First-principles data

free-standing (110)-cut membrane of rutile-structured SnO2 (P42/mnm) comprising 4 cationic layers, 2×1 slab, +2 O (as peroxide) per surface per 43 Å² cell | r2SCAN+rVV10 (remark: not checked against measurements) | in-plane surface stress τ in the direction of the 6.40 Å cell vector (positive in tension): 0.23 N/m | diagonal component of the surface stress tensor perpendicular to the 6.40 Å lattice vector (tension taken as positive): 6.23 N/m | absolute in-plane shear surface stress parallel to the 6.40 Å cell edge: 0.00 N/m